{"compound": "MgInBr3", "space_group": "Cmcm", "method": "an independent-particle absorption spectrum (r2SCAN+rVV10, shifted to HSE06's gap)", "birefringence at 589 nm": 0.021, "refractive index at 589 nm": 2.21, "calculated height of the onset of absorption above the band gap [eV]": 0.50}